Within DFT-r2SCAN, H_i near the a-HfO2/a-InGaZn4O7 interface (distance to interface 2 = 5.8 Å, in a-HfO2, CN(O) = 1 at q = +1, CN(Hf) = 2 at q = -1) (remark: one site in one model; one charge is only metastable; its depth differs with its charge; the same calculation in HSE06 missed its lab check) is found to have an ε(+1/0) − E_VBM, a-InGaZn4O7 of 4.84 eV and an ε(+1/-1) − E_VBM, a-InGaZn4O7 of 3.05 eV.
Within DFT-r2SCAN, an O vacancy with added N near the interface of amorphous Al2O3 on amorphous InGaZn4O7 (0.1 Å into the amorphous Al2O3 from interface 1) (remark: one site in one model; the glass itself may hold the carrier; includes a wider rearrangement of the stack; the same calculation in HSE06 missed its lab check) is found to have an ε(+2/+1) − E_VBM, a-InGaZn4O7 of 0.69 eV and an ε(+2/-1) − E_VBM, a-InGaZn4O7 of 0.68 eV.